Simulation summary

TASK run on interstitial O near the interface of amorphous HfO2 on monolayer WSe2, 0.2 Å into the monolayer WSe2 from interface 1, bonded to 1 Hf + 1 Se at charge 0, bonded to 3 Hf at charge -2 (remark: one site in one model; shallow levels aren't counted; the defect moves or rebonds away from this site; its depth differs with its charge) finished: stable charge state q for all Fermi levels in the gap of the WSe2 monolayer = -2 e
r2SCAN ΔSCF on r2SCAN+rVV10 geometries run on Ru(0001) with one hcp-bound O atom per four top-layer Ru atoms (2×2 periodicity), C atom (bonded to 2 H, O and C; one of 3 alike) of intact adsorbed (3-aminopropyl)triethoxysilane, surface coverage 0.57 nm⁻² (remark: not checked against measurements; the hole is probably overscreened in this small cell) finished: core-level C 1s binding-energy shift (relative to C bonded to 2 H, O and C in gaseous APTES, after adding the adsorbate-free surface's work function) = 0.57 eV, final-state (screening) part of the C 1s shift (relative to C bonded to 2 H, O and C in gaseous APTES, after adding the adsorbate-free surface's work function) = -1.19 eV
harmonic transition-state theory on r2SCAN+rVV10//rev-vdW-DF2 run on reaction of adsorbed Al(CH3)2Cl2 with adsorbed ZrCl3 to adsorbed Zr(CH3)Cl3 and adsorbed Al(CH3)Cl2 on Al-terminated D0₂₃-ZrAl3(110) (remark: the same calculation in rev-vdW-DF2 missed its lab check on barriers; the saddle is only one stage's, and another may be higher; DFT didn't follow the whole path) finished: log10(k_f/s⁻¹) at 200 °C, per site at unit coverages = 5.3, log10(k_f/s⁻¹) at 300 °C, per site at unit coverages = 6.5, log10(k_f/s⁻¹) at 400 °C, per site at unit coverages = 7.3, log10 of the reverse reaction rate per site in s⁻¹ at unit coverages and 300 °C = -1.5
r2SCAN+rVV10 run on Mn in place of Ti paired with a vacancy of O at the head-to-tail 90° domain wall on (101) in tetragonal PbTiO3, q = 0, defect at fractional (0.5, 0.5, 0.5) and (0.5, 0.5, 0) of the paraelectric parent cell, one defect per 89 Å² of domain wall finished: minimum Mn bond length at the lowest-energy domain-wall site = 1.99 Å, Bader charge of Mn at its most stable site at the domain wall = 1.52 e, magnetic moment of Mn (at its best place at the wall) = 4.33 μB, shortest manganese bond in the energetically preferred domain = 2.00 Å, net Bader charge of Mn in the lower-energy domain = 1.47 e, magnetic moment of Mn (in its preferred domain) = 4.35 μB
DD-PBE0 + transition-state theory with r2SCAN prefactors run on H_i in a-In-Ga-Zn-O (In:Ga:Zn = 1:2:1), S3 (171-atom structural model) (remark: a learned potential made the glass; the activation energy is too high, to judge by measurements) finished: log10 of the defect diffusion coefficient in cm²/s for charge state +1 at 100 °C = -17.7, log10 of the defect diffusion coefficient in cm²/s for charge state +1 at 200 °C = -14.1, log10 of the defect diffusion coefficient in cm²/s for charge state +1 at 300 °C = -11.9
r2SCAN+rVV10 run on a shorted capacitor of tetragonal (P4mm) BaTiO3 (001) between O-ended IrO2(110) electrodes, 11 cation planes thick, ending in BaO, rutile IrO2 strained to fit the film, single domain (remark: not checked against measurements) finished: lower principal value of the electrode's lattice-mismatch strain when fitted to the film (positive if stretched) = -1.3 %, higher principal misfit strain in the electrode fitted to the film (+ tensile, − compressive) = -1.3 %
r2SCAN+rVV10 run on Al(111) (clean surface), O atom (bonded to H and C, and to Al of the surface) of intact adsorbed HCOOH, surface coverage 0.91 nm⁻² finished: bond length d(O-H) = 0.97 Å, bond length d(O-C) = 1.56 Å, O–Al(surf) bond length = 1.92 Å, Δz above the uppermost heavy atom of the adsorbate-free surface = 2.0 Å
HISS run on interstitial O near the interface of amorphous La2O3 on amorphous SiO2, 1.8 Å into the amorphous La2O3 from interface 1, bonded to 4 La at charge +2, bonded to 4 La at charge -2 (remark: one site in one model; a metastable level in HSE06; the defect moves or rebonds away from this site; not converged with the cell's size; its depth differs with its charge; the same calculation in HSE06 missed its lab check) finished: +2/+1 trap level above the valence band edge of amorphous La2O3 = 2.35 eV
PBEsol on r2SCAN+rVV10 geometries run on shorted capacitor of tetragonal (P42/nmc) Hf0.5Zr0.5O2 (100) between RuAl(110) electrodes, 8 cation planes thick, ordered alloy, clamped to the polar phase's lattice, pseudocubic indices, fourfold axis in the plane along the polar phase's long axis, CsCl-type RuAl strained to fit the film, abrupt single-domain model (remark: not checked against measurements) finished: out-of-plane E-field magnitude inside the film = 0.1 MV/cm
RPBE on rescaled rev-vdW-DF2 geometries run on subsurface interstitial O under the stepped Ir(211) surface, 1.4 O atoms/nm², most stable site up to 2.15 Å deep (remark: the same calculation in rev-vdW-DF2 missed its lab check on pure metals) finished: absorption energy E_abs (O from gaseous H2O minus H2, negative values exothermic) = 4.11 eV, relative energy (on-surface oxygen taken as zero) = 4.05 eV
RPBE ΔSCF on r2SCAN+rVV10 geometries run on bare Cu(111), Cl atom (bonded to C, and to Cu of the surface) of intact adsorbed CH3Cl, coverage 1.14 per nm² (remark: not checked against measurements) finished: BE(Cl 2p3/2) + Φ(adsorbate-free surface) − BE(Cl 2p3/2, Cl bonded to C in CH3Cl gas) = -1.53 eV
r2SCAN+rVV10 run on one Pd adatom on a bare (001)-oriented surface of the tetragonal W2N polymorph with the β-Mo2N crystal structure (remark: this method missed its lab check on barriers; the slab's magnetism may be an artefact; the surface is metastable, as it has a lower form) finished: hopping diffusion barrier along the second easiest direction = 1.428 eV